Within r²SCAN, Sc3Ru2Zn in No. 123 is found to have a Fermi-level density of states of 0.63 per eV per atom.

CsNiPu2Se4 in No. 63 was studied in r²SCAN+rVV10, where its Ni atomic magnetic moment μ(Ni) equals -0.93 μ_B and its Pu atomic magnetic moment μ(Pu) equals 4.82 μ_B.

Within r²SCAN, Hf8C3N4 in C2/m is found to have a volume per atom of 13 Å^3/atom.

Within r²SCAN+rVV10, RbZnAlAs2 in No. 67 is found to have a volume per atom of 27 Å^3/atom.

Within r²SCAN, ZrV6P4 in No. 187 is found to have a shear modulus μ of 90.2 GPa, a Young modulus of 232 GPa, a ν of 0.29, a ρ of 5.77 g/cm^3, a bulk modulus B of 180 GPa and an elastic anisotropy (universal index) of 0.38.

Within r²SCAN, CaAcZn2 in Fm-3m is found to have a Ca 3d partial density of states at the Fermi level per eV per Ca atom of 0.36, an Ac 6d partial density of states at the Fermi level per eV per Ac atom of 1.00, an Ac 5f partial density of states at the Fermi level per eV per Ac atom of 0.29 and a Zn 3d partial density of states at the Fermi level per eV per Zn atom of 0.008.

LuRuB2 in No. 62 was studied in r²SCAN, where its ⟨V_Bader⟩(Lu) equals 12.7 Å³, its ⟨V_Bader⟩(Ru) equals 16.6 Å³ and its ⟨V_Bader⟩(B) equals 9.1 Å³.

Within r²SCAN, NdPuN2I in No. 11 is found to have a ΔHf of -1.6 eV/atom.